{"formula": "Sc8N5 (scandium nitride)", "sg": "R-3m, No. 166", "xc": "r2SCAN-L", "DOS within ~0.4 eV of E_F [states/eV per atom]": 0.450}
{"formula": "NaLiPbGeCl6", "sg": "R3", "xc": "HSE06", "excess enthalpy over a mechanical mixture of R3 Li2PbGeCl6 and R3 Na2PbGeCl6 [meV per atom]": -0.752}
{"formula": "HfNAt", "sg": "Pmmn, No. 59", "xc": "rVV10", "hole effective mass m_h* harmonically averaged over directions [m₀]": 0.264, "G_VRH [GPa]": 28.18, "modulus of elasticity (Hill average) [GPa]": 70.11, "VRH Poisson's ratio": 0.244}
{"formula": "CuAsF5", "sg": "C2/c", "case": "sheet, 2 layers", "xc": "rVV10", "remark": "not the ground state", "magnetization M [μB/atom]": 0.14}
{"formula": "CdI2-type stannic selenide", "case": "P incorporated on the Se sublattice (P_Se), on 1 of 18 sublattice sites", "xc": "vdW-DF", "remark": "doubtful: it includes the strain energy of another functional's geometry", "substitution energy E_sub [eV]": 1.67}
{"formula": "monoclinic gallium sesquiselenide", "case": "Ni incorporated on the Ga sublattice (Ni_Ga) (site 2 of 2), on 1 of 12 sublattice sites", "xc": "GAM", "remark": "doubtful: it includes the strain energy of another functional's geometry", "substitution energy E_sub [eV]": 2.09}
{"formula": "BaAlGaO4 (barium aluminum gallium oxide)", "sg": "P63, No. 173", "xc": "r2SCAN", "remark": "doubtful: the cell and its end members may not have kept one structure", "excess enthalpy over a mechanical mixture of P6322 BaAl2O4 and P6322 BaGa2O4 [meV per atom]": 2.223}
{"formula": "PtV2Se6 (platinum vanadium selenide)", "sg": "C2/m, No. 12", "xc": "PBEsol+DMFT", "highest long-lived on-site d-electron moment in the paramagnetic (PM) phase [μB]": 0.848, "largest unscreened (instantaneous) d-shell local moment [μB]": 1.995, "m*/m_band": 1.852}
{"formula": "Mg2ZrPt9", "sg": "P4/mmm", "xc": "r2SCAN", "length of lattice vector a [Å]": 3.967, "cell parameter along the c axis [Å]": 11.83}
{"formula": "BaV3O8 (barium vanadium oxide)", "sg": "P21/m, No. 11", "case": "S incorporated on the O sublattice (S_O) (site 3 of 6), on 1 of 32 sublattice sites", "xc": "r2SCAN", "length of lattice vector a [Å]": 7.587, "cell parameter along the b axis [Å]": 5.542, "cell parameter along the c axis [Å]": 8.389, "avg. dopant–NN distance (2 neighbors) [Å]": 2.179, "relative change in volume per atom [%]": 3.571}
{"formula": "intermetallic BaPb3", "case": "(0001) slab, approximately 14 Å thick, with In on the outermost Pb sites", "xc": "HSE06", "work function [eV]": 3.10}
{"formula": "Zr3TiN4 (zirconium titanium nitride)", "sg": "I4/mmm, No. 139", "case": "O incorporated on the N sublattice (O_N) (next to 1 Ti and 5 Zr), on 1 of 16 sublattice sites", "xc": "r2SCAN", "DOS within ~0.4 eV of E_F [states/eV per atom]": 0.398}
{"formula": "triiron tetraoxide (Fe3O4)", "sg": "I41/amd, No. 141", "xc": "PBEsol", "remark": "doubtful: a reported test of magnetic order or of stability may not show what is said of it", "highest spin moment of any atom [μB]": 3.357, "measured": "Fe3O4 (Fd-3m): ordered moment 3.82 μB (for Fe, A site, polarized neutron diffraction)"}
{"formula": "IrRuNi6Ge2Si6", "sg": "R3, No. 146", "xc": "r2SCAN", "average volume per atom [Å^3/atom]": 12.0}
{"formula": "Ti2AlO5 (titanium aluminum oxide)", "sg": "Cmcm, No. 63", "case": "(001) surface plane, d_slab = 4.8 Å", "xc": "LDA", "DOS within ~0.2 eV of E_F [states/eV per atom]": 0.624}
{"formula": "intermetallic TiMoMn4", "sg": "F-43m, No. 216", "case": "Cd incorporated on the Mn sublattice (Cd_Mn), on 1 of 16 sublattice sites", "xc": "r2SCAN+rVV10", "substitution energy E_sub [eV]": 2.06}
{"formula": "intermetallic Sc3Ru2Al", "sg": "P4/mmm, No. 123", "case": "(101) surface plane, d_slab = 12.3 Å", "xc": "rev-vdW-DF2", "remark": "doubtful: it includes the strain energy of another functional's geometry", "surface energy per unit area [J/m^2]": 2.16}
{"formula": "MoVS2Se2", "sg": "P-6m2, No. 187", "case": "neutral vanadium antisite on the Mo site, 24-atom cell, μ_i = μ_i(pure element)", "xc": "rev-vdW-DF2", "ΔE_f [eV]": 0.14}
{"formula": "Cs2HfCl4Br2", "sg": "C2/m", "case": "(110) surface, 12.7 Å film", "xc": "r2SCAN", "ionization energy [eV]": 6.24}
{"formula": "FrNa2P (francium sodium phosphide)", "sg": "Pmmn, No. 59", "case": "(100) surface plane, d_slab = 9.9 Å", "xc": "r2SCAN", "ionization energy [eV]": 2.76}
{"formula": "HfMoSn3Se10 (hafnium molybdenum tin selenide)", "sg": "Cm, No. 8", "case": "two-dimensional crystal, layer count 2", "xc": "rVV10", "work function [eV]": 5.63}
{"formula": "lead monosulfide (PbS)", "sg": "P63/mmc, No. 194", "case": "(11-20) surface plane, d_slab = 10.2 Å", "xc": "revTPSS", "work function [eV]": 4.18, "measured": "PbS (Fm-3m): work function 4.8 eV"}
{"formula": "AgBr3", "sg": "R-3m", "case": "(11-20) surface, 4.2 Å film", "xc": "HSE06", "ionization energy [eV]": 7.09}
{"formula": "Pb2HfNbO6 (lead hafnium niobium oxide)", "sg": "I4mm, No. 107", "xc": "LDA", "DOS within ~0.4 eV of E_F [states/eV per atom]": 0.389}